DD-RSH-CAM with spin-orbit coupling predicts that Br2ClK (P21/m) has a calculated smallest vertical gap relative to the band gap E_g, both from DD-RSH-CAM of 0.04 eV. DD-RSH-CAM with spin-orbit coupling predicts that F6Pb2Sn (Aem2) has a calculated smallest vertical gap relative to the band gap E_g, both from DD-RSH-CAM of 0.19 eV. DD-RSH-CAM with spin-orbit coupling gives alpha-hafnium nitride iodide a calculated smallest vertical gap relative to the band gap E_g, both from DD-RSH-CAM of 0.00 eV. DD-RSH-CAM with spin-orbit coupling predicts that Ag2AlInTe4 (I-4) has a calculated smallest vertical gap relative to the band gap E_g, both from DD-RSH-CAM of 0.00 eV. DD-RSH-CAM with spin-orbit coupling gives CdZnGe2O6 (R3) a calculated smallest vertical gap relative to the band gap E_g, both from DD-RSH-CAM of 0.09 eV. DD-RSH-CAM with spin-orbit coupling predicts that TiSnF6 (R-3) has a calculated smallest vertical gap relative to the band gap E_g, both from DD-RSH-CAM of 0.00 eV. DD-RSH-CAM with spin-orbit coupling predicts that Tl2SnBr2F4 (C2/m) has a calculated smallest vertical gap relative to the band gap E_g, both from DD-RSH-CAM of 0.15 eV. DD-RSH-CAM gives Li2MgO2 (P-3m1) a calculated smallest vertical gap relative to the band gap E_g, both from DD-RSH-CAM of 0.00 eV. DD-RSH-CAM with spin-orbit coupling gives AgCl5Li4 (I4/mmm) a calculated smallest vertical gap relative to the band gap E_g, both from DD-RSH-CAM of 1.95 eV. DD-RSH-CAM with spin-orbit coupling predicts that zinc-blende beryllium polonide (F-43m) has a calculated smallest vertical gap relative to the band gap E_g, both from DD-RSH-CAM of 0.34 eV. DD-RSH-CAM with spin-orbit coupling gives Al2Mg2Se5 (P-3m1) a calculated smallest vertical gap relative to the band gap E_g, both from DD-RSH-CAM of 0.00 eV. DD-RSH-CAM with spin-orbit coupling gives Br2Cd2Cl3Li (P3m1) a calculated smallest vertical gap relative to the band gap E_g, both from DD-RSH-CAM of 0.00 eV. DD-RSH-CAM with spin-orbit coupling predicts that antifluorite rubidium telluride has a calculated smallest vertical gap relative to the band gap E_g, both from DD-RSH-CAM of 0.21 eV. DD-RSH-CAM with spin-orbit coupling predicts that AsCa2Cl (R-3m) has a calculated smallest vertical gap relative to the band gap E_g, both from DD-RSH-CAM of 0.00 eV. DD-RSH-CAM predicts that BKNa2P2 (C2/m) has a calculated smallest vertical gap relative to the band gap E_g, both from DD-RSH-CAM of 0.26 eV. DD-RSH-CAM with spin-orbit coupling predicts that SrGeO3 (Pm-3m) has a calculated smallest vertical gap relative to the band gap E_g, both from DD-RSH-CAM of 0.64 eV. DD-RSH-CAM with spin-orbit coupling predicts that CaCd2P2 (P-3m1) has a calculated smallest vertical gap relative to the band gap E_g, both from DD-RSH-CAM of 0.00 eV. DD-RSH-CAM with spin-orbit coupling predicts that As2Ga2O7Rb2 (P-3m1) has a calculated smallest vertical gap relative to the band gap E_g, both from DD-RSH-CAM of 0.07 eV. DD-RSH-CAM with spin-orbit coupling predicts that Fr2I6InNa (Fm-3m) has a calculated smallest vertical gap relative to the band gap E_g, both from DD-RSH-CAM of 0.00 eV. DD-RSH-CAM with spin-orbit coupling gives CsS2SeTl (Cc) a calculated smallest vertical gap relative to the band gap E_g, both from DD-RSH-CAM of 0.01 eV. DD-RSH-CAM gives lithium hydride (P63/mmc) a calculated smallest vertical gap relative to the band gap E_g, both from DD-RSH-CAM of 1.38 eV. DD-RSH-CAM with spin-orbit coupling gives Hg2IInSe3 (P21) a calculated smallest vertical gap relative to the band gap E_g, both from DD-RSH-CAM of 0.00 eV. DD-RSH-CAM with spin-orbit coupling predicts that AlGaIn2P4 (I-42m) has a calculated smallest vertical gap relative to the band gap E_g, both from DD-RSH-CAM of 0.00 eV. DD-RSH-CAM with spin-orbit coupling predicts that Ra2LuSbO6 (Fm-3m) has a calculated smallest vertical gap relative to the band gap E_g, both from DD-RSH-CAM of 0.00 eV. DD-RSH-CAM with spin-orbit coupling predicts that β-gallium(II) sulfide has a calculated smallest vertical gap relative to the band gap E_g, both from DD-RSH-CAM of 0.44 eV. DD-RSH-CAM with spin-orbit coupling gives AsMgNa (P4/nmm) a calculated smallest vertical gap relative to the band gap E_g, both from DD-RSH-CAM of 0.00 eV. DD-RSH-CAM with spin-orbit coupling predicts that Ga(NH2)F2 (Imm2) has a calculated smallest vertical gap relative to the band gap E_g, both from DD-RSH-CAM of 0.09 eV. DD-RSH-CAM with spin-orbit coupling gives ClLaO2Pb (Cmcm) a calculated smallest vertical gap relative to the band gap E_g, both from DD-RSH-CAM of 0.49 eV. DD-RSH-CAM with spin-orbit coupling predicts that Br2SSe (Cc) has a calculated smallest vertical gap relative to the band gap E_g, both from DD-RSH-CAM of 0.30 eV. DD-RSH-CAM with spin-orbit coupling predicts that ClCs2N3 (I4/mmm) has a calculated smallest vertical gap relative to the band gap E_g, both from DD-RSH-CAM of 0.00 eV. DD-RSH-CAM predicts that Be2CaN2 (I4/mcm) has a calculated smallest vertical gap relative to the band gap E_g, both from DD-RSH-CAM of 0.18 eV. DD-RSH-CAM with spin-orbit coupling predicts that H2Rb2SeTe (Pmc21) has a calculated smallest vertical gap relative to the band gap E_g, both from DD-RSH-CAM of 0.00 eV.